Calculations on a free-standing (011) film of 8 cation layers cut from polar orthorhombic (Pca21) Hf0.5Zr0.5O2 (polar axis c, Hf and Zr in alternate planes, bare) with PBEsol on r2SCAN+rVV10 geometries (remark: not checked against measurements; it may have no barrier to the lower form; only metastable) yield a vacuum level offset ΔE_vac (positive polar face minus negative polar face) of -1.59 eV.